Calculated properties

compound, symmetry, case, functional, remark, formation energy [eV]
Hf3N (hafnium nitride), P6_322, "neutral Ne interstitial, 24-site supercell, μ_Hf at the Hf-rich limit", LDA+SOC, doubtful: it includes the strain energy of another functional's geometry, 4.01
Ni3Sb (nickel antimonide), Pm-3n, "neutral vacancy on the Sb sublattice, 32-site supercell, μ_Sb at the Sb-rich limit", PBEsol, -, 3.99
Y7Rh3 intermetallic, P6_3mc, "neutral O interstitial, 40-site supercell, μ_Y at the Y-rich limit", r2SCAN, -, -5.62
NbNi2 intermetallic, P6_3/mmc, "neutral vacancy on the Ni sublattice (site 2 of 2), 36-site supercell, μ_Ni at the Ni-rich limit", MACE-MPA-0 (machine-learned potential), -, 1.81
SnSi5Ge6, P2, "neutral vacancy on the Si sublattice (site 1 of 3), 24-atom supercell, referenced to the pure elements", SOGGA11, -, 1.41
CaHf2Ni9, R-3m, "neutral Hf-on-Ni antisite (site 2 of 3), 36-atom cell, from the pure elements", PET-OMat-S (machine-learned potential), -, -0.53
ordered In0.25Al0.75P0.25As0.75, Pm, "neutral vacancy on the As sublattice (site 1 of 6), 32-atom supercell, referenced to the pure elements", HSE06, doubtful: it includes the strain energy of another functional's geometry, 3.53
MgScCo4B4 (magnesium scandium cobalt boride), P4/mmm, "neutral vacancy on the Sc sublattice, 40-atom supercell, referenced to the pure elements", PET-OMat-S (machine-learned potential), -, 4.49
SnZrO3 (tin zirconium oxide), R-3, "neutral interstitial Zr, 40-atom supercell, referenced to the pure elements", HSE06, doubtful: it includes the strain energy of another functional's geometry, -1.32
TiCrIr6, P-6m2, "neutral C interstitial, 24-atom cell, from the pure elements", optPBE-vdW, doubtful: it includes the strain energy of another functional's geometry, 2.48
ordered Si0.5Ge0.125Sn0.375, P3m1, "neutral vacancy on the Si sublattice (site 3 of 4), 32-atom supercell, referenced to the pure elements", BEEF-vdW, doubtful: it includes the strain energy of another functional's geometry, 1.30
Sr3Ca4 intermetallic, I4/mmm, "neutral vacancy on the Ca sublattice (next to 8 Ca and 6 Sr), 35-site supercell, μ_Ca at the Ca-rich limit", HSE06, doubtful: it includes the strain energy of another functional's geometry, 0.69
Ta3W2N5 (tantalum tungsten nitride), Amm2, "neutral vacancy on the W sublattice (site 2 of 2), 50-atom supercell, referenced to the pure elements", r2SCAN, -, -2.16
MgLaZnIn2 intermetallic, I-4m2, "neutral vacancy on the In sublattice, 25-atom supercell, referenced to the pure elements", HSE06, doubtful: it includes the strain energy of another functional's geometry, 0.92
CaSiF6, R-3, "neutral vacancy on the Ca sublattice, 32-atom supercell, referenced to the pure elements", r2SCAN, -, 15.63
NaNiO6I, P312, "neutral interstitial I, 27-atom supercell, referenced to the pure elements", r2SCAN+rVV10, doubtful: it includes the strain energy of another functional's geometry, 2.69